DFT results

elementary step SiCl2SiCl3* → SiCl3* + SiCl2* over (Ni,Si)-terminated NiSi(010) indexed with b < a < c
functional: RPBE//rev-vdW-DF2
remark: not checked against measurements
reaction energy (each species adsorbed separately): -1.04 eV